First-principles data

When Mg6TeS5 (Pm) is calculated with r2SCAN, the directionally averaged hole effective mass (harmonic mean) is 0.607 m_0, the frequency of the highest optical mode at Γ in the computed cell is 377.8 cm-1 and the enthalpy of mixing ΔH_mix from the R3m end members MgS and MgTe is 36.09 meV per atom.

When Lu2BaS4 (Fd-3m) is calculated with r2SCAN, the directionally averaged hole effective mass (harmonic mean) is 0.908 m_0.

When lithium aluminum selenide (P-3m1) is calculated with AM05, the directionally averaged hole effective mass (harmonic mean) is 0.467 m_0.

We ran mBEEF on InGaAlSb3 (Cm) and found that its directionally averaged hole effective mass (harmonic mean) is 0.090 m_0.

We ran PBEsol on PbZr3Ca4O12 (Im-3m) (remark: doubtful) and found that its directionally averaged hole effective mass (harmonic mean) is 1.266 m_0.

When hafnium germanate (Pmn21) is calculated with r2SCAN+D3(BJ), the directionally averaged hole effective mass (harmonic mean) is 1.796 m_0.

We ran LDA (VWN) on Cs2AuI (Fm-3m) and found that its directionally averaged hole effective mass (harmonic mean) is 1.109 m_0.

When MgAs2O6 (P-31m) is calculated with r2SCAN (remark: doubtful), the directionally averaged hole effective mass (harmonic mean) is 3.059 m_0.

When Hg2MgSe2Te (Imm2) is calculated with r2SCAN+rVV10, the directionally averaged hole effective mass (harmonic mean) is 0.129 m_0.

When ZnSrSO5 (C2/c) is calculated with PBEsol, the directionally averaged hole effective mass (harmonic mean) is 2.122 m_0.

When VZnAgS3O (P1) is calculated with PBEsol+U, the directionally averaged hole effective mass (harmonic mean) is 0.870 m_0 and the enthalpy of mixing ΔH_mix from the I-4 end members AgZnVO4 and AgZnVS4 is -3.604 meV per atom.

We ran r2SCAN on Ba3SiSe5 (I4/mcm) and found that its directionally averaged hole effective mass (harmonic mean) is 0.569 m_0.